DFT results

| crystal | symmetry | experiment | theory | remark | result |
|---|---|---|---|---|---|
| Ti4AlCN2 | P63/mmc | - | r²SCAN | metallic, and in good metals electrons carry most of the heat | electronic thermal conductivity LσT at room temperature (Wiedemann–Franz) 7.6 W/mK; bulk-to-shear modulus ratio 1.30; longitudinal wave velocity 9.40 km s⁻¹; transverse elastic wave velocity v<sub>t</sub> 5.79 km s⁻¹; mean sound velocity v<sub>m</sub> 6.39 km s⁻¹; Debye temperature 844 K; κ<sub>ph</sub>,min 2.3 W/mK |
| Ca<sub>2</sub>Pd<sub>2</sub>Ag | Immm, #71 | - | r²SCAN | metallic, and in good metals electrons carry most of the heat | electronic thermal conductivity LσT at room temperature (Wiedemann–Franz) 100 W/mK; bulk-to-shear modulus ratio 2.89; longitudinal wave velocity 4.08 km s⁻¹; transverse elastic wave velocity v<sub>t</sub> 1.99 km s⁻¹; mean sound velocity v<sub>m</sub> 2.23 km s⁻¹; Debye temperature 238 K; κ<sub>ph</sub>,min 0.57 W/mK |
| Ba<sub>4</sub>CaMg<sub>3</sub> | Pmmm, #47 | - | r²SCAN | metallic, and in good metals electrons carry most of the heat | electronic thermal conductivity LσT at room temperature (Wiedemann–Franz) 9.1 W/mK; bulk-to-shear modulus ratio 1.76; longitudinal wave velocity 2.90 km s⁻¹; transverse elastic wave velocity v<sub>t</sub> 1.65 km s⁻¹; mean sound velocity v<sub>m</sub> 1.84 km s⁻¹; Debye temperature 154 K; κ<sub>ph</sub>,min 0.27 W/mK |
| Heusler Au2ZrIn | Fm-3m | - | r²SCAN | metallic, and in good metals electrons carry most of the heat | electronic thermal conductivity LσT at room temperature (Wiedemann–Franz) 29 W/mK; bulk-to-shear modulus ratio 5.30; longitudinal wave velocity 3.67 km s⁻¹; transverse elastic wave velocity v<sub>t</sub> 1.43 km s⁻¹; mean sound velocity v<sub>m</sub> 1.62 km s⁻¹; Debye temperature 179 K; κ<sub>ph</sub>,min 0.50 W/mK |
| Sc<sub>3</sub>IrGa<sub>5</sub> | P-62m, #189 | - | r²SCAN | metallic, and in good metals electrons carry most of the heat | electronic thermal conductivity LσT at room temperature (Wiedemann–Franz) 27 W/mK; bulk-to-shear modulus ratio 1.56; longitudinal wave velocity 5.33 km s⁻¹; transverse elastic wave velocity v<sub>t</sub> 3.13 km s⁻¹; mean sound velocity v<sub>m</sub> 3.47 km s⁻¹; Debye temperature 399 K; κ<sub>ph</sub>,min 0.96 W/mK |
| CaScRh2 | P4/mmm | - | r²SCAN | metallic, and in good metals electrons carry most of the heat | electronic thermal conductivity LσT at room temperature (Wiedemann–Franz) 210 W/mK; bulk-to-shear modulus ratio 2.42; longitudinal wave velocity 4.86 km s⁻¹; transverse elastic wave velocity v<sub>t</sub> 2.51 km s⁻¹; mean sound velocity v<sub>m</sub> 2.81 km s⁻¹; Debye temperature 319 K; κ<sub>ph</sub>,min 0.80 W/mK |
| Nb<sub>3</sub>C<sub>2</sub> | R-3c, #167 | - | r²SCAN | metallic, and in good metals electrons carry most of the heat | electronic thermal conductivity LσT at room temperature (Wiedemann–Franz) 13 W/mK; bulk-to-shear modulus ratio 2.03; longitudinal wave velocity 7.56 km s⁻¹; transverse elastic wave velocity v<sub>t</sub> 4.13 km s⁻¹; mean sound velocity v<sub>m</sub> 4.60 km s⁻¹; Debye temperature 583 K; κ<sub>ph</sub>,min 1.6 W/mK |
| PdAuSb<sub>2</sub> | P-3m1, #164 | - | r²SCAN | metallic, and in good metals electrons carry most of the heat | electronic thermal conductivity LσT at room temperature (Wiedemann–Franz) 41 W/mK; bulk-to-shear modulus ratio 4.94; longitudinal wave velocity 3.51 km s⁻¹; transverse elastic wave velocity v<sub>t</sub> 1.40 km s⁻¹; mean sound velocity v<sub>m</sub> 1.59 km s⁻¹; Debye temperature 168 K; κ<sub>ph</sub>,min 0.44 W/mK |
| ordered Sr<sub>0.5</sub>Ca<sub>0.5</sub>Si<sub>2</sub> | P-3m1, #164 | - | r²SCAN | metallic, and in good metals electrons carry most of the heat | electronic thermal conductivity LσT at room temperature (Wiedemann–Franz) 30 W/mK; bulk-to-shear modulus ratio 1.61; longitudinal wave velocity 6.20 km s⁻¹; transverse elastic wave velocity v<sub>t</sub> 3.61 km s⁻¹; mean sound velocity v<sub>m</sub> 4.01 km s⁻¹; Debye temperature 423 K; κ<sub>ph</sub>,min 0.94 W/mK |
| V<sub>2</sub>MoRu | Fm-3m, #225 | - | r²SCAN | metallic, and in good metals electrons carry most of the heat | electronic thermal conductivity LσT at room temperature (Wiedemann–Franz) 49 W/mK; bulk-to-shear modulus ratio 2.10; longitudinal wave velocity 6.85 km s⁻¹; transverse elastic wave velocity v<sub>t</sub> 3.70 km s⁻¹; mean sound velocity v<sub>m</sub> 4.13 km s⁻¹; Debye temperature 513 K; κ<sub>ph</sub>,min 1.4 W/mK |
| Sc<sub>2</sub>AsO | R-3m, #166 | - | r²SCAN | metallic, and in good metals electrons carry most of the heat | electronic thermal conductivity LσT at room temperature (Wiedemann–Franz) 8.1 W/mK; bulk-to-shear modulus ratio 1.81; longitudinal wave velocity 6.59 km s⁻¹; transverse elastic wave velocity v<sub>t</sub> 3.72 km s⁻¹; mean sound velocity v<sub>m</sub> 4.14 km s⁻¹; Debye temperature 495 K; κ<sub>ph</sub>,min 1.3 W/mK |
| dhcp Co | P63/mmc | Co (fcc + hcp): transverse speed of sound = 2.98 km/s (polycrystal, cast, mixed 33% fcc and 67% hcp); Co (hcp, P63/mmc): longitudinal speed of sound = 5730 m/s, or 5.73 km/s (293 K), Debye temperature = 380 K (293 K, calorimetric) | r²SCAN | metallic, and in good metals electrons carry most of the heat | electronic contribution to the thermal conductivity (WF law, PBEsol, 300 K) 280 W/mK; bulk-to-shear modulus ratio 2.11; longitudinal wave velocity 6.30 km s⁻¹; transverse elastic wave velocity v<sub>t</sub> 3.40 km s⁻¹; mean sound velocity v<sub>m</sub> 3.79 km s⁻¹; Debye temperature 513 K; κ<sub>ph</sub>,min 1.5 W/mK |
| HfRuGa<sub>5</sub> | P4/mmm, #123 | - | r²SCAN | metallic, and in good metals electrons carry most of the heat | electronic thermal conductivity LσT at room temperature (Wiedemann–Franz) 30 W/mK; bulk-to-shear modulus ratio 2.47; longitudinal wave velocity 4.60 km s⁻¹; transverse elastic wave velocity v<sub>t</sub> 2.36 km s⁻¹; mean sound velocity v<sub>m</sub> 2.64 km s⁻¹; Debye temperature 308 K; κ<sub>ph</sub>,min 0.79 W/mK |
| Ru<sub>5</sub>Ir | P-62m, #189 | - | r²SCAN | metallic, and in good metals electrons carry most of the heat | electronic thermal conductivity LσT at room temperature (Wiedemann–Franz) 85 W/mK; bulk-to-shear modulus ratio 1.68; longitudinal wave velocity 6.63 km s⁻¹; transverse elastic wave velocity v<sub>t</sub> 3.82 km s⁻¹; mean sound velocity v<sub>m</sub> 4.24 km s⁻¹; Debye temperature 529 K; κ<sub>ph</sub>,min 1.4 W/mK |
| Mg2AgAu4Zn | P4/mmm | - | r²SCAN | metallic, and in good metals electrons carry most of the heat | electronic thermal conductivity LσT at room temperature (Wiedemann–Franz) 100 W/mK; bulk-to-shear modulus ratio 4.30; longitudinal wave velocity 3.41 km s⁻¹; transverse elastic wave velocity v<sub>t</sub> 1.43 km s⁻¹; mean sound velocity v<sub>m</sub> 1.62 km s⁻¹; Debye temperature 188 K; κ<sub>ph</sub>,min 0.53 W/mK |
| BaZn | Pm-3m, #221 | - | r²SCAN | metallic, and in good metals electrons carry most of the heat | electronic thermal conductivity LσT at room temperature (Wiedemann–Franz) 28 W/mK; bulk-to-shear modulus ratio 1.46; longitudinal wave velocity 2.98 km s⁻¹; transverse elastic wave velocity v<sub>t</sub> 1.78 km s⁻¹; mean sound velocity v<sub>m</sub> 1.97 km s⁻¹; Debye temperature 181 K; κ<sub>ph</sub>,min 0.35 W/mK |
| Sc<sub>3</sub>Ir<sub>2</sub>Cu | Cmmm, #65 | - | r²SCAN | metallic, and in good metals electrons carry most of the heat | electronic thermal conductivity LσT at room temperature (Wiedemann–Franz) 58 W/mK; bulk-to-shear modulus ratio 2.41; longitudinal wave velocity 4.85 km s⁻¹; transverse elastic wave velocity v<sub>t</sub> 2.50 km s⁻¹; mean sound velocity v<sub>m</sub> 2.80 km s⁻¹; Debye temperature 326 K; κ<sub>ph</sub>,min 0.84 W/mK |
| Hf2ZrN | Cmmm | - | r²SCAN | metallic, and in good metals electrons carry most of the heat | electronic thermal conductivity LσT at room temperature (Wiedemann–Franz) 30 W/mK; bulk-to-shear modulus ratio 1.77; longitudinal wave velocity 4.81 km s⁻¹; transverse elastic wave velocity v<sub>t</sub> 2.73 km s⁻¹; mean sound velocity v<sub>m</sub> 3.03 km s⁻¹; Debye temperature 347 K; κ<sub>ph</sub>,min 0.84 W/mK |
| Cu<sub>4</sub>Al | P2<sub>1</sub>3, #198 | - | r²SCAN | metallic, and in good metals electrons carry most of the heat | electronic thermal conductivity LσT at room temperature (Wiedemann–Franz) 43 W/mK; bulk-to-shear modulus ratio 2.63; longitudinal wave velocity 5.35 km s⁻¹; transverse elastic wave velocity v<sub>t</sub> 2.69 km s⁻¹; mean sound velocity v<sub>m</sub> 3.01 km s⁻¹; Debye temperature 390 K; κ<sub>ph</sub>,min 1.1 W/mK |
| CaRuRhP<sub>2</sub> | I-4m2, #119 | - | r²SCAN | metallic, and in good metals electrons carry most of the heat | electronic thermal conductivity LσT at room temperature (Wiedemann–Franz) 24 W/mK; bulk-to-shear modulus ratio 1.45; longitudinal wave velocity 6.09 km s⁻¹; transverse elastic wave velocity v<sub>t</sub> 3.65 km s⁻¹; mean sound velocity v<sub>m</sub> 4.04 km s⁻¹; Debye temperature 480 K; κ<sub>ph</sub>,min 1.2 W/mK |
| Ti8ON7 | Fm-3m | - | r²SCAN | metallic, and in good metals electrons carry most of the heat | electronic thermal conductivity LσT at room temperature (Wiedemann–Franz) 23 W/mK; bulk-to-shear modulus ratio 1.53; longitudinal wave velocity 9.92 km s⁻¹; transverse elastic wave velocity v<sub>t</sub> 5.87 km s⁻¹; mean sound velocity v<sub>m</sub> 6.50 km s⁻¹; Debye temperature 912 K; κ<sub>ph</sub>,min 2.7 W/mK |
| Y<sub>6</sub>Mg<sub>5</sub>In | Cmmm, #65 | - | r²SCAN | metallic, and in good metals electrons carry most of the heat | electronic thermal conductivity LσT at room temperature (Wiedemann–Franz) 15 W/mK; bulk-to-shear modulus ratio 1.60; longitudinal wave velocity 4.72 km s⁻¹; transverse elastic wave velocity v<sub>t</sub> 2.75 km s⁻¹; mean sound velocity v<sub>m</sub> 3.05 km s⁻¹; Debye temperature 302 K; κ<sub>ph</sub>,min 0.63 W/mK |
| Ca2AuGa3 | Cm | - | r²SCAN | metallic, and in good metals electrons carry most of the heat | electronic thermal conductivity LσT at room temperature (Wiedemann–Franz) 23 W/mK; bulk-to-shear modulus ratio 1.68; longitudinal wave velocity 4.22 km s⁻¹; transverse elastic wave velocity v<sub>t</sub> 2.43 km s⁻¹; mean sound velocity v<sub>m</sub> 2.70 km s⁻¹; Debye temperature 291 K; κ<sub>ph</sub>,min 0.66 W/mK |
| Y2PdPt3Al2 | P3m1 | - | r²SCAN | metallic, and in good metals electrons carry most of the heat | electronic thermal conductivity LσT at room temperature (Wiedemann–Franz) 38 W/mK; bulk-to-shear modulus ratio 2.76; longitudinal wave velocity 4.33 km s⁻¹; transverse elastic wave velocity v<sub>t</sub> 2.14 km s⁻¹; mean sound velocity v<sub>m</sub> 2.40 km s⁻¹; Debye temperature 270 K; κ<sub>ph</sub>,min 0.68 W/mK |
| Nb<sub>5</sub>Mo<sub>3</sub> | P4/mmm, #123 | - | r²SCAN | metallic, and in good metals electrons carry most of the heat | electronic thermal conductivity LσT at room temperature (Wiedemann–Franz) 98 W/mK; bulk-to-shear modulus ratio 3.42; longitudinal wave velocity 5.62 km s⁻¹; transverse elastic wave velocity v<sub>t</sub> 2.58 km s⁻¹; mean sound velocity v<sub>m</sub> 2.91 km s⁻¹; Debye temperature 336 K; κ<sub>ph</sub>,min 0.91 W/mK |
| In<sub>3</sub>GeO<sub>6</sub> | Cmc2<sub>1</sub>, #36 | - | r²SCAN | metallic, and in good metals electrons carry most of the heat | electronic thermal conductivity LσT at room temperature (Wiedemann–Franz) 23 W/mK; bulk-to-shear modulus ratio 3.14; longitudinal wave velocity 5.57 km s⁻¹; transverse elastic wave velocity v<sub>t</sub> 2.63 km s⁻¹; mean sound velocity v<sub>m</sub> 2.96 km s⁻¹; Debye temperature 376 K; κ<sub>ph</sub>,min 1.1 W/mK |
| LiRh<sub>2</sub>Si<sub>2</sub> | P4/mbm, #127 | - | r²SCAN | metallic, and in good metals electrons carry most of the heat | electronic thermal conductivity LσT at room temperature (Wiedemann–Franz) 29 W/mK; bulk-to-shear modulus ratio 2.36; longitudinal wave velocity 6.49 km s⁻¹; transverse elastic wave velocity v<sub>t</sub> 3.38 km s⁻¹; mean sound velocity v<sub>m</sub> 3.78 km s⁻¹; Debye temperature 474 K; κ<sub>ph</sub>,min 1.3 W/mK |
| NiPtSi<sub>2</sub> | P4mm, #99 | - | r²SCAN | metallic, and in good metals electrons carry most of the heat | electronic contribution to the thermal conductivity (WF law, PBEsol, 300 K) 49 W/mK; bulk-to-shear modulus ratio 2.34; longitudinal wave velocity 5.44 km s⁻¹; transverse elastic wave velocity v<sub>t</sub> 2.83 km s⁻¹; mean sound velocity v<sub>m</sub> 3.17 km s⁻¹; Debye temperature 401 K; κ<sub>ph</sub>,min 1.1 W/mK |
| SrLaN4 | C2 | - | r²SCAN | metallic, and in good metals electrons carry most of the heat | electronic thermal conductivity LσT at room temperature (Wiedemann–Franz) 33 W/mK; bulk-to-shear modulus ratio 2.16; longitudinal wave velocity 5.16 km s⁻¹; transverse elastic wave velocity v<sub>t</sub> 2.76 km s⁻¹; mean sound velocity v<sub>m</sub> 3.09 km s⁻¹; Debye temperature 373 K; κ<sub>ph</sub>,min 0.98 W/mK |
| LaYGa<sub>2</sub> | Amm2, #38 | - | r²SCAN | metallic, and in good metals electrons carry most of the heat | electronic thermal conductivity LσT at room temperature (Wiedemann–Franz) 8.3 W/mK; bulk-to-shear modulus ratio 1.65; longitudinal wave velocity 4.24 km s⁻¹; transverse elastic wave velocity v<sub>t</sub> 2.45 km s⁻¹; mean sound velocity v<sub>m</sub> 2.72 km s⁻¹; Debye temperature 273 K; κ<sub>ph</sub>,min 0.58 W/mK |
| TlCu<sub>2</sub>S<sub>2</sub> | I4/mmm, #139 | - | r²SCAN | metallic, and in good metals electrons carry most of the heat | electronic thermal conductivity LσT at room temperature (Wiedemann–Franz) 17 W/mK; bulk-to-shear modulus ratio 2.44; longitudinal wave velocity 3.27 km s⁻¹; transverse elastic wave velocity v<sub>t</sub> 1.68 km s⁻¹; mean sound velocity v<sub>m</sub> 1.89 km s⁻¹; Debye temperature 210 K; κ<sub>ph</sub>,min 0.51 W/mK |
| SrAgSn | Imm2, #44 | - | r²SCAN | metallic, and in good metals electrons carry most of the heat | electronic thermal conductivity LσT at room temperature (Wiedemann–Franz) 16 W/mK; bulk-to-shear modulus ratio 1.63; longitudinal wave velocity 3.65 km s⁻¹; transverse elastic wave velocity v<sub>t</sub> 2.12 km s⁻¹; mean sound velocity v<sub>m</sub> 2.35 km s⁻¹; Debye temperature 232 K; κ<sub>ph</sub>,min 0.48 W/mK |